DFT results

| Formula | Case | Theory | Remark | O 1s core-level shift (CLS) from the mean O binding energy in the pristine film [eV] |
|---|---|---|---|---|
| amorphous InGaO_x (In/Ga = 1/2) | O atom (of a hydroxyl; neighbours In at 2.13 Å (which has 6 O), In at 2.17 Å (6 O); H at 0.980 Å; 0.98 Å from the defect) at interstitial H (charge +1; as a hydroxyl; nearest metals Ga at 2.4 Å, In at 2.5 Å, Ga at 2.6 Å, In at 2.7 Å and Ga at 2.8 Å) | LAK ΔSCF on r2SCAN geometries | a learned potential made the glass; without the cell's charged background, about 0.2 eV higher per unit of positive charge | 0.76 |